Computed values

- stannite-type copper cadmium tin selenide: HSE06 with spin-orbit coupling inversion energy by HSE06 (negative if inverted) 0.56 eV, band gap by HSE06 with spin-orbit coupling 0.56 eV, topological band gap by HSE06 0.00 eV
- Hg2TeS [I-42d]: HSE06 with spin-orbit coupling inversion energy by HSE06 (negative if inverted) -0.12 eV
- rutile lead dioxide: HSE06 with spin-orbit coupling inversion energy by HSE06 (negative if inverted) 0.17 eV, band gap by HSE06 with spin-orbit coupling 0.03 eV, topological band gap by HSE06 0.00 eV
- copper mercury tin selenide (Cu2HgSnSe4) [P-42m, #111]: HSE06 with spin-orbit coupling inversion energy by HSE06 (negative if inverted) 0.12 eV, topological band gap by HSE06 0.00 eV
- Ag3VO4 [I-42m]: HSE06 with spin-orbit coupling inversion energy by HSE06 (negative if inverted) 2.31 eV, band gap by HSE06 with spin-orbit coupling 1.97 eV, topological band gap by HSE06 0.00 eV
- arsenic triselenide [C2/m, #12]: HSE06 with spin-orbit coupling inversion energy by HSE06 (negative if inverted) 1.17 eV, band gap by HSE06 with spin-orbit coupling 0.92 eV